HSE06 ΔSCF on r2SCAN+rVV10 geometries gives a C atom (bonded to 3 H and O; C-O 1.42 Å; one of 2 alike) of intact adsorbed Hf(OMe)4 on CH3-functionalized a-SiO2 with 4.1 Si-CH3 sites per nm² (coverage 0.69 per nm²) (remark: its lab check passed, but had no case like this; one small patch, and a learned potential made the glass) a binding energy Eb of the carbon 1s level with respect to the vacuum level of the surface without adsorbates (calibrated to one measured line) of 290.76 eV.